{"compound": "amorphous InGaZnO4 of low density (4.75 g/cm³)", "system": "O atom (neighbours Ga at 1.90 Å (which has 4 O), In at 2.10 Å (4 O), In at 2.11 Å (4 O); 2.5 Å from the defect) at an O vacancy holding one H (charge +1; as H on metal; the missing O was bonded to 2 In and 1 Ga; nearest metals Ga at 1.9 Å, In at 2.1 Å, In at 2.5 Å, Ga at 3.3 Å and In at 3.7 Å)", "method": "r2SCAN", "remark": "such values missed their lab check; a learned potential made the glass", "¹⁷O C_Q [MHz]": 5.76, "quadrupole asymmetry parameter η": 0.22}